Simulation summary

crystal & case & functional & remark & log10 of the uptake rate on Mo(110) over that on H-terminated SiC (250 °C) \\
\hline
bare Mo(110) versus 4H-SiC(0001), with one H on each top Si atom & initial uptake of MoO2Cl2 after the inhibitor (dimethylamino)trimethylsilane (100 Pa; a full layer wherever it stays), under 10 Pa of precursor & transition-state theory on optB88-vdW//r²SCAN+rVV10 (no better than guessing on published processes) & r2SCAN+rVV10 missed its lab check on sticking probabilities; first steps on ideal surfaces, not a film's selectivity; this approach missed its lab check on selectivity; uptake on Mo(110) may be too high & 12.9 \\